{"formula": "BaCa2PtO5", "sg": "Immm", "xc": "DFT-r2SCAN", "electron DOS mass mde [mₑ]": 1.1, "CB effective density of states at 300 K [cm⁻³]": 2.7e+19, "energy distance from the lowest conduction band to the next [eV]": 2.21, "mh* [mₑ]": 1.5, "valence-band density-of-states effective mass [mₑ]": 4.2, "effective density of states in the valence band at 300 K [cm⁻³]": 2.1e+20}
{"formula": "tetragonal Ta₆VFe", "sg": "I4/mmm, no. 139", "xc": "DFT-r2SCAN", "nearest-neighbour Ta–Fe distance [Å]": 2.73, "nearest-neighbour Ta–V distance [Å]": 2.73, "first-neighbor distance r(Ta–Ta) [Å]": 2.82}
{"formula": "tetragonal LaTiTaIr₂", "sg": "I4̄m2, no. 119", "xc": "DFT-r2SCAN", "Ta 5d orbital occupancy per atom": 3.9, "tantalum 5d band centre (filled states only, Fermi level at zero) [eV]": -2.78, "Ir 5d orbital occupancy per atom": 7.9, "iridium 5d band centre (filled states only, Fermi level at zero) [eV]": -3.48}
{"formula": "triclinic Sr₂AgPbCl₈", "sg": "P1̄, no. 2", "xc": "DFT-HSE06", "computed lowest direct bandgap [eV]": 1.59, "computed band gap in the presence of spin-orbit coupling [eV]": 1.52}